Simulation summary

Formula, Case, Theory, Remark, Result
gas-phase reaction Ni(CH2CHCH2)2 → Ni(CH2CHCH2) + CH2CHCH2, -, CCSD(T)//PBE0-D3(BJ), not checked against measurements; a large T1 diagnostic; the program warned about an electronic state, enthalpy change for the reaction at 298 K 378.8 kJ/mol
the gas-phase ligand exchange MoOF4 + SiH3N(CH3)2 → MoO(N(CH3)2)F3 + SiH3F, -, r2SCAN-D4//ωB97X-D3(BJ), not checked against measurements, molar reaction enthalpy ΔrH at T = 298 K -70.5 kJ/mol
gas-phase reaction InMe3 + NH3 → InMe2(NH2) + CH4, -, ωB97M(2)//PBE0-D3(BJ), not checked against measurements, ΔH(298 K) of reaction -48.2 kJ/mol
gas-phase reaction Ru(cyclo[CHCHCHCHN])(EtCp) + C6H5OH → Ru(OC6H5)(EtCp) + cyclo[CHCHCHCHNH], "second reactant: a molecular model of a phenolic hydroxyl; surface modeled: an oxidised carbon mask, or a resist", PBE0-D3(BJ)//ωB97X-D3(BJ), "not checked against measurements; the new group bends back onto the metal, which a surface may not allow", molar reaction enthalpy ΔrH at T = 298 K 121.9 kJ/mol
gas-phase reaction CH3CH2OH + cyclo[CH2SiH2CH2SiH2] → CH3CH2OSiH2CH2SiH2CH3, second reactant: a molecular model of a carbosilane ring of two Si; surface modeled: a low-k organosilicate, CCSD(T)//ωB97X-D3(BJ), not checked against measurements, molar reaction enthalpy ΔrH at T = 298 K -181.7 kJ/mol
the gas-phase ligand exchange MoOCl4 + BH3 → MoH(O)Cl3 + BH2Cl, -, PBE0-D3(BJ)//ωB97X-D3(BJ), not checked against measurements, molar reaction enthalpy ΔrH at T = 298 K -49.3 kJ/mol
gas-phase reaction Ru(tmm)(CO)3 → Ru(CO)3 + tmm, tmm: trimethylenemethane, CCSD(T)//PBE0-D3(BJ), "not checked against measurements; a species has a lower, rearranged form", enthalpy change for the reaction at 298 K 459.6 kJ/mol
gas-phase reaction CH3CH(CH3)OH → CH3CHCH2 + H2O, -, ωB97M-V//PBE0-D3(BJ), not checked against measurements, enthalpy change for the reaction at 298 K 56.6 kJ/mol
gas-phase reaction Rh(allyl)(CO)2 + NH3 → Rh(NH2)(CO)2 + propene, -, PBE0-D3(BJ), not checked against measurements, "ΔH(298 K) of reaction 111.0 kJ/mol; ΔrS(298 K, 1 bar) 38 J/(mol K)"
the gas-phase reaction TeH(NCO) → Te + HNCO, -, r2SCAN-D4//PBE0-D3(BJ), not checked against measurements; spin-orbit coupling is treated only roughly, ΔH(298 K) of reaction 49.8 kJ/mol
gas-phase reaction Al(C2H5)I2 → AlHI2 + C2H4, -, RPBE//PBE0-D3(BJ), the same calculation in ωB97M-V missed its lab check, enthalpy change for the reaction at 298 K 107.8 kJ/mol
gas-phase reaction SiH3(NSi2H6) + H2O → SiH3(OH) + disilazane, NSi2H6: disilylamido, ωB97M-V//PBE0-D3(BJ), not checked against measurements, "ΔH(298 K) of reaction -23.8 kJ/mol; free energy change ΔG for the reaction at 298 K, 1 bar -31 kJ/mol; free energy change ΔG for the reaction at 500 K, 1 bar -35 kJ/mol; free energy change ΔG for the reaction at 700 K, 1 bar -40 kJ/mol"
vapor-phase conversion of In(CH3)3 and CH3 into In(CH2)(CH3)2 and CH4 by an abstraction mechanism, -, PBE0-D3(BJ)//ωB97X-D3(BJ), -, molar reaction enthalpy ΔrH at T = 298 K -19.2 kJ/mol
gas-phase oxidative addition Ir(acac)(cod) + HI → IrH(acac)(cod)I, "acac: acetylacetonate, cod: 1,5-cyclooctadiene", r2SCAN-D4//ωB97X-D3(BJ), the same calculation in ωB97M-V missed its lab check on transition metals' reaction enthalpies, molar reaction enthalpy ΔrH at T = 298 K -94.7 kJ/mol
gas-phase reaction InH3 + HF → InH2F + H2, -, ωB97M(2)//PBE0-D3(BJ), not checked against measurements, ΔH(298 K) of reaction -66.9 kJ/mol
silylation channel of the gas-phase WOCl4 + SiHCl3 reaction leading to WO(SiCl3)Cl3 + HCl, -, ωB97M-V//ωB97X-D3(BJ), not checked against measurements, molar reaction enthalpy ΔrH at T = 298 K 64.7 kJ/mol; Gibbs free energy of reaction at 100 °C and 1 bar 70.9 kJ/mol; Gibbs free energy of reaction at 200 °C and 1 bar 73.2 kJ/mol; Gibbs free energy of reaction at 300 °C and 1 bar 75.5 kJ/mol; Gibbs free energy of reaction at 400 °C and 1 bar 77.9 kJ/mol